First-principles data

Crystal  Space group  Functional  Result
MoRu3  Pmmn, No. 59  r²SCAN  mean Bader atomic volume of molybdenum 12.7 Å3; mean Bader atomic volume of ruthenium 14.5 Å3
AgGaGe2Se6  Cc, No. 9  r2SCAN+rVV10  electron effective mass 1.30 m_0
Na4Zr2TiO4(CO3)4  C2/c, No. 15  r²SCAN  r²SCAN energy gap without spin-orbit interaction 3.74 eV
Fe12CoGe3  Pm-3m, No. 221  r²SCAN  magnetic moment per atom 2.06 μB/atom
CaB2TeO6  R-3, No. 148  r²SCAN  B 2p electron count per atom (filled states) 1.0; mean energy of the filled boron 2p states measured from the valence band edge -5.44 eV; Te 5s electron count per atom (filled states) 1.8; mean energy of the filled tellurium 5s states measured from the valence band edge -8.85 eV; Te 5p electron count per atom (filled states) 1.7; mean energy of the filled tellurium 5p states measured from the valence band edge -6.30 eV
BaSn2F11  Cmmm, No. 65  r²SCAN  F 2p electron count per atom (filled states) 5.6; mean energy of the filled fluorine 2p states measured from the valence band edge -1.38 eV
AuCr2HS4  P-6m2, No. 187  r²SCAN  separation of the two highest valence bands in the VBM spin channel 0.00 eV
CsSmMnSe3  Cmcm  r²SCAN  Neel point ignoring 4f magnetism 90 K; MFA critical temperature neglecting the 4f magnetic moments 203 K; Weiss constant θ without 4f-electron moments -258 K; bandwidth of spin-wave excitations 25 meV; highest magnon speed 16 km/s
Ac3Be2CrO8  P-3m1  HSE  calculated bandgap energy 5.21 eV
Ag3Cl2F3  Cm, No. 8  r²SCAN  mean Bader atomic volume of silver 17.6 Å3; mean Bader atomic volume of chlorine 26.8 Å3; mean Bader atomic volume of fluorine 15.0 Å3
Co5Pt  Cm, No. 8  r²SCAN  avg. Bader charge (Co) 0.15 e; avg. Bader charge (Pt) -0.73 e
BaMg9In2  I41/amd, No. 141  r²SCAN  CIELAB lightness 90; redness (a*) 0.00; CIELAB b* (+ yellow, − blue) -2; colour coordinate C* (CIELAB) 2